| formula | case | theory | remark | result |
|---|---|---|---|---|
| third transition state in the aqueous cleavage of the Zr-O bond of Zr(OH)3-OZr(OH)3 (a cluster model of ZrO2) by acetic acid | 3 further explicit waters, etchant at 1 mol/L, a path on which the metal first binds the new group; at this point: Zr-O breaks | ωB97M-V/SMD//B3LYP-D4 | - | Wiberg bond order between the central Zr and the leaving O 0.08; intrinsic atomic orbital (IAO) charge on the Zr center 1.78 e; leaving-oxygen IAO charge -0.71 e |
| (101) face of alpha-cristobalite SiO2 carrying 4.9 hydroxyls per square nanometre as single silanols | I atom (bonded to In; accepting an H bond from O; one of 3 alike) of intact adsorbed InI3, surface concentration Γ = 0.61 nm⁻² | HSE06 ΔSCF on r2SCAN+rVV10 geometries | not checked against measurements | I 3d5/2 binding energy shift relative to I bonded to In in gas-phase InI3 -0.81 eV |
| uncovered (110) face of molybdenum | band of the skeletal bend at N bonded to two C and two Mo (mixed with the rock of CH3 bonded to N; symmetric Mo-N stretch of N bonded to two C and two Mo; one mode per cell) at the reacting site before the step NMe2* + H* → HNMe2 (earlier: HNMe2 dissociates at a bond to H), lateral cell size 1.1 nm² | PBEsol | not checked against measurements | out-of-plane IR intensity per cell 0.0 km/mol |
| decomposition of surface-bound CCCH2CHC(O)O to surface-bound CCCH2CC(O)O and hydrogen adatom on Ir(100) | - | r2SCAN+rVV10//rev-vdW-DF2 | not checked against measurements | reaction energy relative to isolated adsorbed species, without coadsorbate interactions -0.23 eV |